rMS-RPBEl run on wurtzite aluminium nitride (space group No. 186), biaxial ε∥ = -1.6%, (11-20) plane finished: ΔE vs. the undeformed cell = 6.999 meV per atom, average of the two in-plane principal stresses (tension taken as positive) = -6.311 GPa
MS-PBEl run on VNb2Mn3 (space group No. 123), constrained to the TaNb2Mn3 lattice finished: density of states within about 0.2 eV of the Fermi energy = 0.334 states/eV per atom
SOGGA run on NiSn (space group P63/mmc) (remark: without LO-TO splitting) finished: highest Γ-point phonon frequency = 268 cm⁻¹
PBEsol run on GaB2P3 (space group P3m1), at 8 GPa finished: average volume per atom = 13.3 Å^3/atom
AM05 run on HfRe (space group Pm-3m), on the lattice of TiRe finished: density of states within about 0.2 eV of the Fermi energy = 0.517 states/eV per atom, average electron speed at the Fermi level = 9.382 10⁵ m/s
PET-OMAD-S+D3(BJ) (machine-learned potential) run on BAl4As4Sb (space group No. 119), applied [100]–[001] shear of +4.5% (remark: without LO-TO splitting) finished: highest Γ-point phonon frequency = 561 cm⁻¹
SevenNet-0 (machine-learned potential) run on Sr2CaAg3 (space group No. 123) finished: formation energy = -0.32 eV/atom
HSE06+D3(BJ) run on W2Mo2S7Se (space group P3m1), -1.5% biaxial strain in the (0001) plane finished: calculated VBM–CBM gap = 1.12 eV